rhombohedral Y$_2$NO [R$\bar{3}$m, no. 166] by AM05 → density of electronic states g(E) within roughly 0.4 eV on either side of the Fermi level 0.249 states/eV per atom
rhombohedral PdAuIn [R$\bar{3}$m, no. 166], (11$\bar{2}$0) facet, 6.6 Å slab by DFT-r2SCAN → surface energy γ 0.8 J m-2
Sr3Fe3Si2SbO14 [P321], Ni substituting for Fe, 1 in 6 by DFT-PBEsol (remark: not the ground state) → total spin moment m$_s$ of the cell 28 Bohr magnetons, maximum atom-resolved spin moment 3.731 Bohr magnetons
rhombohedral MgLa$_2$MoO$_6$ [R$\bar{3}$, no. 148], Hf incorporated on the La sublattice (HfLa), site fraction 1/6 by DFT-r2SCAN (remark: doubtful) → density of electronic states g(E) within roughly 0.4 eV on either side of the Fermi level 0.233 states/eV per atom, spin polarisation in the vicinity of the Fermi level 99.97 %, total spin moment m$_s$ of the cell 7 Bohr magnetons, maximum atom-resolved spin moment 1.850 Bohr magnetons
In4GaP5 [I-4], Al substituting for In, 6.25% Al by OFR2 → calculated largest energy gap near the Fermi level 0.993 eV, calculated HOMO-LUMO gap 0.993 eV; vs experiment: undoped Ga0.2In0.8P (alloy, F-43m): band gap = 1.54 eV (single crystal, 300 K, direct, absorption)
rhombohedral SrMg$_2$Rh [R3m, no. 160], (11$\bar{2}$0) facet, 6.9 Å slab by DFT-PBEsol → surface energy γ 0.8 J m-2
orthorhombic SrIn$_2$Bi [Pmmn, no. 59], (100) facet, 7.3 Å slab by PET-OMAD-S (machine-learned potential) → surface energy γ 0.4 J m-2
orthorhombic InGa$_3$P$_3$As [Amm2, no. 38], Ge incorporated on the Ga sublattice (GeGa) (next to 1 As and 3 P), site fraction 1/12 by rev-vdW-DF2 (remark: doubtful: it includes the strain energy of another functional's geometry) → ΔE$_{sub}$ 1.3 eV
tetragonal LaAu$_3$In$_4$ [P4/mmm, no. 123], neutral In self-interstitial (In$_{i}$), 32-atom cell, μ$_i$ = μ$_i$(pure element) by r2SCAN+D3(BJ)-ATM (remark: doubtful: it includes the strain energy of another functional's geometry) → formation energy E$_f$ 1.1 eV
tetragonal CuIn$_5$S$_4$Se$_4$ [P$\bar{4}$2m, no. 111], neutral S antisite on the Se site (SSe), 28-atom cell, μ$_i$ = μ$_i$(pure element) by r2SCAN+D3(BJ)-ATM → formation energy E$_f$ -0.2 eV
tetragonal HfNbAu [P4/nmm, no. 129] by DFT-r2SCAN → density of electronic states g(E) within roughly 0.2 eV on either side of the Fermi level 0.736 states/eV per atom
tetragonal Ir$_3$Si [I4/mcm, no. 140], Sc incorporated on the Ir sublattice (ScIr) (13-fold site), site fraction 1/24 by r2SCAN+SOC (remark: doubtful: it includes the strain energy of another functional's geometry) → ΔE$_{sub}$ -1.4 eV